First-principles data

NaGa2Br3 (sodium gallium bromide) [I4/mmm] by r²SCAN+rVV10 => principal EFG component V_zz at the Na site -0.59 ×10²¹ V/m², η of the EFG at Na 0.00, magnitude of e²qQ/h at the Na site 1.49 MHz, maximum sodium nuclear quadrupole resonance (NQR) frequency 0.744 MHz, principal EFG component V_zz at the Ga site 1.08 ×10²¹ V/m², η of the EFG at Ga 0.00
intermetallic Ti4Ir7Sn6 [Im-3m] by r2SCAN => avg. Bader vol. (Ti) 11.3 Å3, avg. Bader vol. (Ir) 21.3 Å3, avg. Bader vol. (Sn) 17.5 Å3
K3CeSn2Se6 (potassium cerium tin selenide) [C2/m] by r²SCAN+rVV10 => lightness in the CIE L*a*b* color space 56, a* 6, color parameter b* -7, CIE 1976 a,b chroma 9
C18H24MgN2O10 [P-1] by r²SCAN + spin-orbit coupling => valence-band spin splitting Δ_v 0.00 meV, spin-splitting coefficient α_VB 0.00 eV Å, conduction-band spin splitting Δ_c 0.00 meV, spin-splitting coefficient α_CB 0.00 eV Å